DFT results

r²SCAN+rVV10 predicts that trimethylgallium adsorbed on a full inhibitor layer of aniline (bound by aniline → C6H6N* + ½ H2; 4.5 per nm²) on clean TiN(100) (supercell area of 1.78 nm²) has a shortest distance from the molecule's Ga to an inhibitor's C of 2.86 Å, a height of the precursor's Ga above the undisturbed layer's top heavy atom of 2.3 Å and a net Bader charge of the adsorbed molecule of -0.03 e.

transition-state theory on ωB97M-V//r²SCAN+rVV10 gives the reaction HfCl4 → HfCl3* + Cl* at a full inhibitor layer of pinacolborane (bound by HBpin + H* → BC6H12O2* + H2; 3.3 per nm²) on amorphous HfO$_{2}$ with 6.7 OH per 100 Å² of surface (surface cell area 1.19 nm², p = 10 Pa) (remark: not checked against measurements; from a constrained structure, not a true saddle; one patch of a glass that a learned potential made; the top may be a constrained point on the way into the layer; with estimated vibrations) a log10 of the rate constant of the reaction from the adsorbed state in s⁻¹ (250 °C) of -18.7.